Simulation summary

crystal; symmetry; case; theory; remark; A in the step energy per length β(w) = β_0 + A/w² (w = terrace width) [meV Å]
cubic nickel monoaluminide; No. 221; [1-11]-oriented step edge on the (110) face, not reconstructed, height of one monolayer; LDA on rescaled PBEsol geometries; "not checked against measurements; fitted to a few narrow terraces"; 357
RuAl; Pm-3m; step along [1-10] on the (110) surface, unreconstructed, one layer high; RPBE on rescaled PBEsol geometries; "not checked against measurements; not converged with the slab's thickness or the k-mesh; not resolved from the numerical error"; 297
cubic molybdenum; No. 229; [1-11]-oriented step edge on the (110) face, not reconstructed, height of one monolayer; LDA on rescaled PBEsol geometries; "not checked against measurements; not resolved from the numerical error"; 92
cubic copper; No. 225; [010]-oriented step edge on the (100) face, not reconstructed, height of one monolayer; RPBE on rescaled PBEsol geometries; "not checked against measurements; not resolved from the numerical error"; 169
W; Im-3m; step along [001] on the (110) surface, unreconstructed, one layer high; LDA on rescaled PBEsol geometries; "not checked against measurements; not resolved from the numerical error"; -235
cubic titanium nitride; No. 225; [011]-oriented step edge on the (100) face, not reconstructed, height of one monolayer; PBEsol; "not checked against measurements; not resolved from the numerical error"; 952
cubic iridium; No. 225; open step edge parallel to [11-2] between (111) terraces, not reconstructed, height of one monolayer; LDA on rescaled PBEsol geometries; "not checked against measurements; not resolved from the numerical error"; 541
Ru; P63/mmc; step along [-12-10] on the (10-10) surface, unreconstructed, one layer high; LDA on rescaled PBEsol geometries; "not checked against measurements; not resolved from the numerical error"; 443